First-principles data

scalar-relativistic r2SCAN predicts that an isolated Fe⁰–Ba⁰ atom pair (lowest state identified, negative values mean the barium end is negative) has a dipole moment with the atoms 2.2 Å apart of 6.10 D. scalar-relativistic r2SCAN gives an isolated Na⁰–Ru⁰ atom pair (lowest state identified, negative values mean the ruthenium end is negative) a dipole moment with the atoms 1.1 Å apart of -2.48 D, a dipole moment with the atoms 1.2 Å apart of -2.70 D, a dipole moment with the atoms 1.3 Å apart of -2.52 D, a dipole moment with the atoms 1.4 Å apart of -2.44 D, a dipole moment with the atoms 1.5 Å apart of -2.38 D and a dipole moment with the atoms 1.6 Å apart of -2.32 D. scalar-relativistic r2SCAN predicts that an isolated I⁰–Tl⁰ atom pair (lowest state identified, negative values mean the thallium end is negative) has a dipole moment with the atoms 0.9 Å apart of -0.04 D, a dipole moment with the atoms 1 Å apart of -1.56 D, a dipole moment with the atoms 1.1 Å apart of -2.26 D, a dipole moment with the atoms 1.2 Å apart of -2.45 D, a dipole moment with the atoms 1.3 Å apart of -2.41 D and a dipole moment with the atoms 1.4 Å apart of -2.31 D. rev-vdW-DF2 predicts that gaseous Al(C8H20N3)Cl2 (C8H20N3 has SMILES CN(C)CC[N-]CCN(C)C) (from the crystal with space group P21/c, 4 formula units per primitive cell, hypothetical packing copied from the Ga analogue, an ordered model of a disordered crystal) has a molecular dipole moment of 3.56 D, a ⟨Al–Cl⟩ of 2.184 angstrom and a ⟨Al–N⟩ of 2.056 angstrom. ωB97M-V without VV10//ωB97X-D3(BJ) predicts that gaseous BeF (name: beryllium monofluoride) has a molecular dipole moment of 1.35 D. ωB97M-V without VV10//ωB97X-D3(BJ) predicts that gaseous SnCl2(NEt2) (name: dichloro(diethylamido)tin) has a molecular dipole moment of 6.27 D. scalar-relativistic r2SCAN gives an isolated Zn⁰–Br⁰ atom pair (lowest state identified, negative values mean the bromine end is negative) a dipole moment with the atoms 0.25 Å apart of 5.54 D, a dipole moment with the atoms 0.3 Å apart of 2.73 D, a dipole moment with the atoms 0.35 Å apart of 2.64 D, a dipole moment with the atoms 0.4 Å apart of 2.39 D, a dipole moment with the atoms 0.45 Å apart of 3.39 D and a dipole moment with the atoms 0.5 Å apart of 1.73 D. ωB97M-V without VV10//ωB97X-D3(BJ) gives gaseous (SiMe2OMe)2O (name: 1,3-dimethoxytetramethyldisiloxane) a molecular dipole moment of 0.59 D and an electronic contribution to the mean static polarizability of 19.4 Å³. scalar-relativistic r2SCAN gives an isolated H⁰–Na⁰ atom pair (lowest state identified, negative values mean the sodium end is negative) a dipole moment with the atoms 0.6 Å apart of 2.16 D, a dipole moment with the atoms 0.7 Å apart of 2.65 D, a dipole moment with the atoms 0.8 Å apart of 3.17 D, a dipole moment with the atoms 0.9 Å apart of 3.66 D, a dipole moment with the atoms 1 Å apart of 4.07 D and a dipole moment with the atoms 1.1 Å apart of 4.41 D. PBE0-D3(BJ) predicts that gaseous Cu(nacnac)(CO) (nacnac: N,N'-dimethyl-2,4-pentanediiminato) has a dipole moment μ of 0.98 D, an E_HOMO of -5.34 eV, a calculated E_LUMO − E_HOMO of 4.16 eV, a vibrational zero-point energy of 530.8 kJ/mol, an absolute entropy at 298 K (standard state) of 486 J/(mol K) and a harmonic frequency of the mode with the highest IR intensity of 2155 cm⁻¹. ωB97M-V without VV10//ωB97X-D3(BJ) predicts that gaseous Rh(Me-amd)(C2H4)2 (name: (N,N'-dimethylacetamidinato)bis(ethylene)rhodium) has a molecular dipole moment of 2.36 D. PBE0-D3(BJ) predicts that gaseous GeEtCl3 has a dipole moment μ of 3.05 D, an E_HOMO of -8.92 eV, a calculated E_LUMO − E_HOMO of 7.58 eV, a vibrational zero-point energy of 183.9 kJ/mol, an absolute entropy at 298 K (standard state) of 403 J/(mol K) and a harmonic frequency of the mode with the highest IR intensity of 432 cm⁻¹.